Simulation summary

DFT-r2SCAN run on Y₂Te₄SO₁₄ [P1̄, #2] finished: bulk modulus = 53 GPa
DFT-r2SCAN run on Li2MgIn [Fm-3m] finished: bulk modulus = 33 GPa